Task: estimate the GGA-PBEsol result for a rutile cell of 8 TiO2 formula units with 1 Ti replaced with Mg and 1 O atom removed (most energetically favorable configuration examined, (110) film with -2% biaxial misfit strain, symmetry Cm) (remark: not checked against measurements; for one orientation of the dopants).
Answer: total-energy difference (strained minus stress-free cell) 38.3 meV per formula unit and mean biaxial stress (negative if compressive) -9.9 GPa

Q: What does GGA-PBEsol give for antipolar orthorhombic (Pbca) Hf0.5Zr0.5O2 doped with 6.25 cat.% Gd, charge-compensated by oxygen vacancies on 1.56% of the O sites (0 GPa, Hf15Zr15Gd2O63 quasirandom supercell, single configuration) (remark: not checked against measurements)?
A: The smallest pseudocubic lattice constant is 5.027 angstrom, the bpc (apc ≤ bpc ≤ cpc) is 5.090 angstrom and the longest cell edge in the pseudocubic setting is 5.250 angstrom.

Task: estimate the HSE06 (relaxed in HSE06) result for an interstitial O2 in amorphous InGaZnO_x (In:Ga:Zn = 2:3:1) (site beside a cavity, triplet O2 when q = 0, no metal–O bond at either end) (remark: a learned potential made the glass; not checked against measurements, and a related check on crystals missed; one site in one model).
Answer: (0/2-) CTL below the CBM 0.68 eV

Q: What does LDA give for wurtzite ZnO alloyed with Na and In at 4.17% and 4.17% of the cation sites, respectively (0 GPa, Zn44Na2In2O48 quasirandom supercell, single configuration, one polar domain) (remark: the same calculation in r2SCAN+rVV10 missed its lab check)?
A: The piezoelectric coefficient d33 is 14.1 pm/V, the piezoelectric coefficient d31 is -6.9 pm/V, the piezoelectric coefficient d15 is -14.7 pm/V and the substrate-clamped piezoelectric response d33,f along c is 6.55 pm/V.

Q: What does r2SCAN+rVV10 give for a C atom (in C6H15O3Si; bonded to 2 H, O and C; one of 3 alike) of the adsorbed product of the step O-H* + Si(OEt)4 → O-Si(OEt)3* + EtOH on hydroxylated m-HfO2(-111) with terminal and bridging OH coverages of 2.3 and 2.3 nm⁻² (surface coverage 0.76 nm⁻²) (remark: the product may have lower forms)?
A: The C-H bond distance is 1.09 angstrom, the C-O bond distance is 1.44 angstrom, the C–C bond length is 1.51 angstrom and the Δz above the uppermost heavy atom of the adsorbate-free surface is 1.4 angstrom.

Task: estimate the optB88-vdW//rev-vdW-DF2 result for the reaction Cu(hfac)2* → Cu(CF3C(O)CC(CF3)O)(hfac)* + H* on Al-terminated θ-CuAl2(001) precovered with 2.7 CH3 per nm² (1.83 nm² cell, hfac: hexafluoroacetylacetonate) (remark: the same calculation in rev-vdW-DF2 missed its lab check on clean surfaces' barriers; the barrier may be too high, as the path starts above the reactants' lowest state; the surface itself rearranges).
Answer: transition-state energy relative to the gas-phase reactant -4.12 eV and TS energy shift, covered minus clean surface, gas-referenced 0.34 eV

Task: estimate the r2SCAN-D4//ωB97X-D3(BJ) result for the gas-phase dissociative ionization e⁻ + IrS3 → IrS2⁺ (rearranged) + S + 2 e⁻ (remark: not checked against measurements; a ground state's spin is unsure).
Answer: thermodynamic threshold (T = 0 K) 13.42 eV

Task: estimate the r2SCAN+rVV10//rev-vdW-DF2 result for the surface reaction NH_ads + O_ads → OH_ads + N_ads on Ni(111) (remark: the same calculation in rev-vdW-DF2 missed its lab check).
Answer: reaction barrier referenced to the separately adsorbed reactants 1.57 eV

Task: estimate the rev-vdW-DF2 result for NH2 adsorbed on (CH3)3CN-precovered Mo(110) with 1.7 (CH3)3CN per nm² (slab cell with a surface area of 1.75 nm²) (remark: this method missed its lab check on clean surfaces; the clean surface's cell may differ in width).
Answer: weakening of adsorption relative to the clean surface (positive if weaker) -0.01 eV

Task: estimate the scalar-relativistic r2SCAN result for an isolated pair of neutral He and Ni atoms (lowest electronic state found, relative to the separate atoms) (remark: not checked against measurements).
Answer: energy relative to the separated atoms at R = 2 Å 0.243 eV, energy relative to the separated atoms at R = 2.2 Å 0.170 eV, energy relative to the separated atoms at R = 2.4 Å 0.116 eV, energy relative to the separated atoms at R = 2.6 Å 0.076 eV and energy relative to the separated atoms at R = 2.8 Å 0.048 eV

Q: What does ωB97X-D3(BJ) give for the product complex of the gas-phase reaction MoOCl4 + Si(OCH3)(OSiH3)3 → MoO(OSi(OSiH3)3)Cl3 + CH3Cl (singlet; second reactant: a molecular model of a methoxy group; surface modeled: silica)?
A: The carbon–chlorine distance for the bond that the reaction forms is 1.78 angstrom and the Mayer bond order (MBO) of the C–Cl bond created during the reaction is 0.94.

Task: estimate the GGA-PBEsol result for the Cr–vacancy pair moving on the Ni sublattice in MnP-type NiSi (path: the lowest for long-range travel along one line) (remark: a rival form or path lies close; not checked against measurements).
Answer: migration energy Em at ΔV/V0 = -1.5% (hydrostatic) 2.364 eV, migration energy Em at ΔV/V0 = +1.5% (hydrostatic) 2.242 eV, activation energy for migration under -2% biaxial strain in the (001) plane 2.659 eV, activation energy for migration under +2% biaxial strain in the (001) plane 1.965 eV, migration energy at -1% strain under uniaxial stress along [100] 2.431 eV and migration energy at +1% strain under uniaxial stress along [100] 2.165 eV

Task: estimate the r²SCAN result for interstitial F in amorphous In-Ga-Zn oxide (In:Ga:Zn = 2:1:3) (at a site where it rests at charge -1 as a fluoride ion, with F bonded to Zn at 1.97 Å, Zn at 2.05 Å, Zn at 2.45 Å, Fermi level at the conduction band minimum, against ½F2) (remark: a learned potential made the glass; not checked against measurements; one site in one model).
Answer: formation energy in charge state -1 -2.96 eV

Q: What does r2SCAN+rVV10 give for (0001)-oriented wurtzite Al0.67Sc0.33N between shorted (111)-oriented iridium electrodes (single-domain film of 8 cation layers, minority cations ordered in zigzag chains, sharp interfaces, fcc Ir electrodes strained to the film lattice) (remark: not checked against measurements)?
A: The P⊥ (E = 0, mid-film structure, vs. layered hexagonal) is 108.8 μC cm⁻², the D at the film center is 110.1 μC cm⁻², the strain normal to the interface at the film's mid-thickness, taking bulk with the same in-plane lattice as zero is 0.2 % and the bulk ⟨Δz⟩ (mean out-of-plane polar cation–anion offset) is 0.50 angstrom.

Q: What does DD-RSH-CAM give for an Ar interstitial (Ar_i) in alpha-Si3N4 (space group P31c)?
A: The nearest-neighbour distance dNN of Ar (neighbour: N), charge 0 is 2.55 angstrom and the nearest-neighbour distance dNN of Ar (neighbour: N), charge -2 is 2.57 angstrom.

Q: What does rev-vdW-DF2 give for the reaction CoCl2* + Al* → AlCl* + CoCl* on Al/Co-terminated CoAl(110) (remark: the saddle is only one stage's, and another may be higher; DFT didn't follow the whole path)?
A: The dTS(Co-Cl), breaking bond is 2.16 angstrom, the r(Cl···Al) of the newly forming bond in the transition structure is 3.11 angstrom, the ν_imag of the transition state (magnitude, slab frozen) is 77 cm-1, the q_ads(TS), net Bader charge is -0.45 e and the zero-point energy correction to the forward activation energy is -0.01 eV.

Q: What does ωB97M-V//ωB97X-D3(BJ) give for the gas-phase dissociation RuCl(CO)4⁺ → Ru(CO)4⁺ + Cl (remark: not checked against measurements)?
A: The D(0 K) is 2.57 eV.

Q: What does r2SCAN+rVV10 give for h-BN-like bulk GaN (layers kept flat) with 25 cat.% Sc filling consecutive basal planes one at a time (fully relaxed Ga36Sc12N48 supercell) (remark: not checked against measurements)?
A: The relative energy (wurtzite phase = 0) is 311.5 meV per formula unit.

Q: What does B2GP-PLYP-D3(BJ)//ωB97X-D3(BJ) give for the electron-impact fragmentation of CFClI gas into the cation CClI⁺ and the atomic anion F⁻ (remark: not checked against measurements)?
A: The thermodynamic threshold (T = 0 K) is 9.35 eV.

Task: estimate the PBE0-D3(BJ) result for the gas-phase reaction InHEt2 → InHEt + Et.
Answer: d(In-C) to the leaving ligand in the reactant 2.173 angstrom, total Wiberg-Mayer bond order to the dissociating ligand 0.85, relaxed force constant of the bond that breaks 179 N/m, QTAIM charge of the leaving ligand in the reactant -0.39 e and vertical electronic dissociation energy (unrelaxed fragments) 280 kJ mol⁻¹

Q: What does harmonic transition-state theory on r2SCAN+rVV10//rev-vdW-DF2 give for the reaction MoO2(NH)Br* → MoO2NBr* + H* on Mo/N-terminated β-Mo2N(001) (remark: the same calculation in rev-vdW-DF2 missed its lab check on barriers)?
A: The log10 of the reverse reaction rate per site in s⁻¹ at unit coverages and 300 °C is 0.5.

Q: What does r²SCAN give for an H atom (neighbours In at 1.95 Å (which has 5 O), In at 2.14 Å (5 O), In at 2.43 Å (5 O); nearest O at 2.59 and 2.69 Å) at an O vacancy holding one H (charge +1; as H on metal; the missing O was bonded to 4 In; nearest metals In at 2.1 Å, In at 2.3 Å, In at 2.3 Å, In at 2.5 Å and Ga at 3.5 Å) in amorphous 3:1:2 indium-gallium-zinc oxide (remark: such values missed their lab check, which had only other elements; a learned potential made the glass)?
A: The ²H QCC (C_Q) is 0.034 MHz and the electric field gradient asymmetry parameter is 0.32.

Q: What does r2SCAN ΔSCF on r2SCAN+rVV10 geometries give for a surface Ru atom (bonded to H, 6 Al and 4 Ru, and to C of the adsorbate; 0.1 Å above the adsorbate-free surface's top heavy atom) beside reacted SiMe3Cl (split into C2H6Si (on Ru), CH3 (on Ru) and Cl (on Al and Ru)) on clean RuAl(110) surface (surface coverage 1.00 nm⁻²) (remark: its lab check passed, but had no case like this; its calibration, in a metal, may not carry over; other products may be lower)?
A: The Ru 3d5/2 core-level binding energy relative to EF (calibrated against one experimental peak) is 278.79 eV.

Task: estimate the PBE0-D3(BJ)//ωB97X-D3(BJ) result for the gas-phase dissociation Si2F6 → SiF3 + SiF3 (parent molecule: hexafluorodisilane) (remark: not checked against measurements).
Answer: bond dissociation energy at 0 K 3.53 eV

Task: estimate the RPBE result for Cr on Co's site in Co (space group Fm-3m) (remark: this method missed its lab check).
Answer: isotropic elastic dipole (positive for lattice expansion) 0.8 eV

Q: What does rev-vdW-DF2 give for CH3CH2CH3* dissociation to CH3CH2CH2* + H* on the (110) face of the γ phase of TiAl, Al-terminated (remark: not checked against measurements)?
A: The reaction energy E_rxn, non-interacting separate adsorbates is 0.19 eV.

Q: What does HSE06 give for a Si vacancy near the Si4O5N2/Si(001) interface (0.6 Å into the Si from interface 2, at a site bonded to 2 O + 2 Si, Fermi level at the VBM of Si, against Si) (remark: one site in one model; a nearby site is lower; a lower state of another sort isn't counted; the defect moves or rebonds away from this site; includes a wider rearrangement of the stack; probably a metastable form; not checked against measurements)?
A: The defect formation energy in charge state -2 is 5.13 eV.

Task: estimate the r²SCAN result for interstitial H in amorphous In-Ga-Zn oxide (In:Ga:Zn = 2:1:2) (charge -1, with H bonded to Zn at 1.70 Å, In at 1.81 Å, In at 2.44 Å, and 2.39 Å from the nearest O) (remark: a learned potential made the glass; this method's wavenumbers just missed their lab check).
Answer: ω_max of H (harmonic) 1686 cm-1 and net charge on H by Bader partitioning -0.44 e

Q: What does r2SCAN+rVV10 give for Ba-doped tetragonal (P42/nmc) ZrO2 with Ba on 3.12% of cation sites and compensating vacancies on 1.56% of O sites (in-plane lattice fixed to the polar phase's (111) plane at -1% biaxial strain, most stable orientation of this phase, one Zr31BaO63 special quasirandom structure)?
A: The average Bader charge of Ba is 1.53 e, the average Bader charge of Zr is 2.69 e and the average Bader charge of O is -1.35 e.

Task: estimate the r²SCAN result for Al,Y-codoped polar orthorhombic (Pca2_1) ZrO2 with Al on 3.12% and Y on 3.12% of the cation sites and compensating vacancies on 1.56% of the O sites (at zero stress, one Zr30AlYO63 SQS realization, spatially uniform switching, roles of polar and spacer layers exchanged) (remark: the same calculation in r2SCAN+rVV10 missed its lab check; real films switch at far lower fields).
Answer: homogeneous-switching coercive field from the path's steepest slope, forward 6.6 MV/cm and intrinsic coercive field for backward switching, from the steepest slope of the energy path 4.3 MV/cm

Task: estimate the PBEsol (partly with r2SCAN force constants) + T-matrix and Boltzmann transport result for O on N's site in wurtzite GaN (space group P63mc) (charge +1, no free-carrier scattering, 1e20 defects/cm³, averaged over directions) (remark: the same calculation in r2SCAN missed its lab check on dopants that give free carriers; the defect's scattering is probably a little low).
Answer: κL at 200 K 301 W/m·K, κL at 400 K 134 W/m·K and κL at 600 K 86.6 W/m·K

Task: estimate the GGA-PBEsol result for a N interstitial (N_i) in Al3Hf (space group I4/mmm) (Strukturbericht D0_22) (remark: not checked against measurements).
Answer: ΔEf relative to the most stable N site (Al-rich limit set by E_f = 0 for a native defect) 0.00 eV, ΔEf relative to the most stable N site (Hf-rich limit set by E_f = 0 for a native defect) 0.00 eV and defect formation energy relative to the lowest-energy N site, with chemical potentials halfway between their extremes 0.00 eV